Calculated properties

formula, space group, system, method, remark, result
monoclinic HfVS2Se2, "Pm, No. 6", -, rVV10, -, ΔHf -1.1 eV atom⁻¹
hexagonal HfNb2AlC2 (hafnium niobium aluminum carbide), "P63/mmc, No. 194", "neutral O_i, 48 atoms per supercell", N12, -, D(E) averaged from about 0.4 eV below to about 0.4 eV above EF 0.326 states/eV per atom
Nb2WMo, Fm-3m, "(110) surface, 6.8 Å film", DFT-LDA, doubtful: it includes the strain energy of another functional's geometry, surface energy σ 3.3 J m-2
Mg6ZnGa, I4/mmm, -, r2SCAN meta-GGA, doubtful, D(E) averaged from about 0.4 eV below to about 0.4 eV above EF 0.349 states/eV per atom
orthorhombic Ba-Pd-Cd compound BaPd2Cd, "Pmmn, No. 59", -, r2SCAN meta-GGA, -, calculated band gap 0.0 eV
PtSSe, -, "As_Se (site 2 of 3) in a sheet, 1-in-9 replacement", SevenNet-0 (machine-learned potential), -, energy of substitution 0.2 eV
orthorhombic Ni-Cu-Ga compound Ni3Cu2Ga, "Cmmm, No. 65", -, DFT (PBEsol), -, B0 194 GPa
trigonal ScZr2N3 (scandium zirconium nitride), "P-3m1, No. 164", -, r2SCAN+SOC, doubtful: it includes the strain energy of another functional's geometry, ΔHf -2.1 eV atom⁻¹
PuCo2, Fd-3m, -, mBEEF, doubtful, D(E) averaged from about 0.4 eV below to about 0.4 eV above EF 1.923 states/eV per atom; electron spin polarization in an energy window around EF 83.76 %; largest local spin magnetic moment μ_spin 5.489 μ_B
Hf-V-Ga compound HfVGa, -, "(100) surface slab, ~9 Å thick, indexed on the ordered crystal's axes, outermost Ga replaced by Si", DFT (PBEsol), -, D(E) averaged from about 0.2 eV below to about 0.2 eV above EF 1.065 states/eV per atom; electron spin polarization in an energy window around EF 4.09 %; largest local spin magnetic moment μ_spin 0.440 μ_B
monoclinic Ta2CSe2, "C2/m, No. 12", -, r2SCAN+D3(BJ), -, D(E) averaged from about 0.4 eV below to about 0.4 eV above EF 0.203 states/eV per atom
trigonal WMoSi2C4, "P3m1, No. 156", -, DFT (PBEsol), -, D(E) averaged from about 0.2 eV below to about 0.2 eV above EF 0.439 states/eV per atom
rhombohedral Mn-Fe-Co compound Mn2FeCo, "R3m, No. 160", "(11-20) surface plane, 3.6 Å thick layer", PBEsol+DMFT, -, largest persistent d-electron local moment in the paramagnet 3.587 μ_B; max. d-shell μ_inst 3.735 μ_B
TaRu2Ge (tantalum ruthenium germanide), -, "(100) surface slab, ~8 Å thick, indexed on the ordered crystal's axes", HSE12, -, D(E) averaged from about 0.2 eV below to about 0.2 eV above EF 0.521 states/eV per atom
monoclinic ordered Si0.5Ge0.4Sn0.1, "C2, No. 5", -, PET-MAD-S 1.6 (machine-learned potential), -, B0 73 GPa
Sn3Ge4Si5, Pm, "neutral Ge-on-Si antisite (site 3 of 5), 24-atom cell, from the pure elements", PET-MAD-S 1.6 (machine-learned potential), -, E_form -0.1 eV